1. rhombohedral KNbO3 in R3m, ε_biax = -2% in the (11-20) plane: DFT (PBEsol) strain energy per atom 8.656 meV per atom, avg. in-plane stress (+ = tension) -5.875 GPa
2. BaLa2HfO6 in R3: MACE-MPA-0 (machine-learned potential) lowest zone-center optical phonon frequency (negative if imaginary) 76.03 cm-1
3. Zn2Ga2O5 in R3m, +3% biaxial strain in the (10-10) plane: HSE06 hybrid DFT unit-cell parameter a 3.134 angstrom, lattice constant c 34.68 angstrom, mass per unit volume 5.748 g/cm3, mean nearest-neighbour distance 1.951 angstrom, shortest center-to-vertex distance in the O coordination polyhedron 1.833 angstrom, d_max from O to its first coordination shell 2.128 angstrom
4. PtPdSn in C2/m: DFT (PBEsol) (remark: without LO-TO splitting) ω_max(Γ) 175 cm-1
5. ErSeF in P4/nmm, using the ErSF cell parameters: DFT (PBEsol) DOS near EF (about ±0.2 eV) 2.154 states/eV per atom, spin polarisation of the electronic states near the Fermi level -89.99 %, maximum local spin moment 2.674 μ_B
6. Si6GeCSn4 in C2, +2.4% biaxial strain in the (001) plane, other dimensions held: HSE06 hybrid DFT strain energy per atom 13.99 meV per atom, avg. in-plane stress (+ = tension) 3.962 GPa
7. Ti6PtIn in Pm-3: MS-B86bl DOS near EF (about ±0.2 eV) 1.113 states/eV per atom
8. Fe3Zn in R-3m: r²SCAN+rVV10 calculated Eg 0.00 eV